DFT results

r2SCAN-D4//PBE0-D3(BJ) run on gas-phase reaction V(NEt2)4 + NH3 → V(NH2)(NEt2)3 + HNEt2 (remark: not checked against measurements; the barrier from the reactants' complex may be much higher) finished: Δ‡H (one step, 298 K, from separated reactants) = 67.7 kJ mol⁻¹
ωB97M-V//ωB97X-D3(BJ) run on gas-phase reaction Al(CH3CH(CH3)O)(CH3)2 + Si(OOH)(OSiH3)3 → Al(OOSi(OSiH3)3)(CH3CH(CH3)O)(CH3) + CH4, second reactant: a molecular model of a hydroperoxide; surface modeled: silica (remark: not checked against measurements; another of the model's groups binds in the highest saddle, which may lie too low) finished: H(TS) − H(separated reactants) at 298 K on the singlet (S = 0) surface = -32.3 kJ mol⁻¹
PBE0-D3(BJ) run on gas-phase reaction SrCp2 + H2O → SrCp(OH) + CpH (remark: not checked against measurements; the saddle lies below the separated products; the barrier from the reactants' complex may be much higher) finished: Δ‡H (one step, 298 K, from separated reactants) = 13.2 kJ mol⁻¹, entropy of activation at 298 K and 1 bar (elementary step, from separated reactants) = -143 J/(mol K)
r2SCAN-D4//ωB97X-D3(BJ) run on bimolecular oxidative-addition reaction between PtCl2(CO)2(g) and SiH4(g) producing PtH(SiH3)Cl2(CO)2(g) (remark: the same calculation in ωB97M-V missed its lab check on activation energies) finished: H(TS) − H(separated reactants) at 298 K on the singlet (S = 0) surface = 95.1 kJ mol⁻¹
ωB97M(2)//PBE0-D3(BJ) run on the gas-phase reaction AlMe2(nPr) → AlHMe2 + propene (remark: the same calculation in ωB97M-V missed its lab check) finished: enthalpy of activation at 298 K (one step) = 120.4 kJ mol⁻¹
CCSD(T)//ωB97X-D3(BJ) run on the gas-phase silylation Nb(CH3)3Cl2 + SiH4 → Nb(SiH3)(CH3)2Cl2 + CH4 (remark: not checked against measurements; its basis overbinds saddles with such heavy atoms, so the barrier is probably too low) finished: H(TS) − H(separated reactants) at 298 K on the singlet (S = 0) surface = 98.5 kJ mol⁻¹
rev-vdW-DF2//PBE0-D3(BJ) run on gas-phase reaction SiH3N(CH3)2 → SiHN(CH3)2 + H2 (remark: the same calculation in ωB97M-V missed its lab check on main-group barriers) finished: activation enthalpy at 298 K (one step) = 224.1 kJ mol⁻¹
ωB97M-V//ωB97X-D3(BJ) run on gas-phase silylation ScCp2Cl + SiH4 → Sc(SiH3)Cp2 + HCl (remark: not checked against measurements; the saddle lies below the separated products) finished: H(TS) − H(separated reactants) at 298 K on the singlet (S = 0) surface = 157.7 kJ mol⁻¹
r2SCAN-D4//ωB97X-D3(BJ) run on the gas-phase reaction MoOF4 + SiH(OSiH3)3 → MoO(Si(OSiH3)3)F3 + HF, second reactant: a molecular model of a hydride; surface modeled: silica (remark: not checked against measurements; another of the model's groups binds in the highest saddle, which may lie too low) finished: H(TS) − H(separated reactants) at 298 K on the singlet (S = 0) surface = 145.3 kJ mol⁻¹
r2SCAN-D4//PBE0-D3(BJ) run on gas-phase reaction Rh(thd)(C2H4)2 + H2 → RhH(C2H4)2 + Hthd, thd: 2,2,6,6-tetramethyl-3,5-heptanedionato (remark: not checked against measurements; the saddle lies below the separated products; oxidative addition wasn't searched) finished: Δ‡H (one step, 298 K, from separated reactants) = 115.3 kJ mol⁻¹
CCSD(T)//PBE0-D3(BJ) run on gas-phase reaction Si(CH3)3(N(C(CH3)(NCH3))(CH3)) → Si(CH2)(CH3)(N(C(CH3)(NCH3))(CH3)) + CH4 (remark: the same calculation in ωB97M-V missed its lab check on main-group barriers) finished: activation enthalpy at 298 K (one step) = 329.6 kJ mol⁻¹
PW6B95-D3(BJ)//ωB97X-D3(BJ) run on bimolecular oxidative-addition reaction between RhCl(CO)(g) and NH3(g) producing RhH(NH2)Cl(CO)(g) (remark: the same calculation in ωB97M-V missed its lab check on activation energies) finished: H(TS) − H(separated reactants) at 298 K on the singlet (S = 0) surface = 34.8 kJ mol⁻¹
ωB97M(2)//PBE0-D3(BJ) run on gas-phase reaction W(OMe)6 + NH3 → W(NH2)(OMe)5 + MeOH (remark: not checked against measurements; the barrier from the reactants' complex may be much higher) finished: Δ‡H (one step, 298 K, from separated reactants) = 81.1 kJ mol⁻¹
r2SCAN-D4//PBE0-D3(BJ) run on gas-phase reaction La(iPr)3 → LaH(iPr)2 + propene (remark: not checked against measurements; the saddle lies below the separated products) finished: enthalpy of activation at 298 K (one step) = 64.7 kJ mol⁻¹
PBE0-D3(BJ)//ωB97X-D3(BJ) run on the gas-phase silylation MoF5 + SiH4 → Mo(SiH3)F4 + HF (remark: not checked against measurements) finished: activation enthalpy at 298 K relative to the separated reactants on the doublet surface = 121.2 kJ mol⁻¹
CCSD(T)//PBE0-D3(BJ) run on gas-phase reaction Si(NMe2)3(NiPr2) → Si(NHiPr)(NMe2)3 + propene (remark: not checked against measurements) finished: enthalpy of activation at 298 K (one step) = 291.2 kJ mol⁻¹